Calculated properties

Compound & Case & Functional & Remark & Energy of the transition state relative to the neutral passivated site alone and an electron at the conduction edge of Si0.75Ge0.25 [eV] & Energy of the final state relative to the neutral passivated site alone and an electron at the conduction edge of Si0.75Ge0.25 [eV] \\
\hline
Si DB (back bonds: 2 Ge, 1 O) near the HfO$_2$/SiO$_2$/Si$_{0.75}$Ge$_{0.25}$(001) interface (Si$_{0.75}$Ge$_{0.25}$ pseudomorphic to Si) & 0.4 Å into the Si0.75Ge0.25 from interface 4, the lower (001) face of Si0.75Ge0.25 against SiO2, total charge -1, reaction: Si-H → bare Si + H in a nearby bond & r²SCAN & one path at one site in one model; the bonds that change differ from those named; the same calculation in HSE06 missed its lab check & 2.37 & 1.74 \\